Computed values

With r2SCAN+rVV10, we obtain for Re1 Te1 Zr1 in P4/nmm, #129 a mean atomic volume of 21.8 Å³ per atom.
With HSE, we obtain for Ca1 F3 Tl1 in P4/nmm, #129 a mean atomic volume of 18.3 Å³ per atom.